formula  space group  case  theory  Seebeck coefficient with 10²⁰ electrons per cm³ at 300 K from the bands alone [μV/K]  Seebeck coefficient with 10²⁰ holes per cm³ at 300 K from the bands alone [μV/K]
BaAg4TeSe2  Cmcm  temperature: 300, doping: 20  a constant relaxation time in r2SCAN with spin-orbit coupling  -23  75
AgPaSe3  Cmcm  temperature: 300, doping: 20  a constant relaxation time in r2SCAN with spin-orbit coupling  72  89